r²SCAN run on NiAs-type palladium monotelluride, bismuth at the tellurium position (Bi(Te)), 1 in every 16 substituted finished: lattice constant a = 4.189 Å, lattice constant c = 5.733 Å, mean distance from the doped site to its 6 nearest neighbours = 2.866 Å, change in volume per atom = 0.228 %
LDA run on (11-20) ZrCaP2 surface (space group R3m), 3.8-Å-thick slab finished: ionization potential = 4.73 eV
HSE06 run on Zn2Pb3S2Te3 (space group Cm) finished: volume = 31.9 Å³/atom
r2SCAN+D3(BJ) run on monoclinic YAM, neutral vacant aluminum site (Va(Al)) (site 2 of 2), 60 atoms/cell finished: net spin moment of the cell = 3 μB, largest spin moment on one atom = 0.791 μB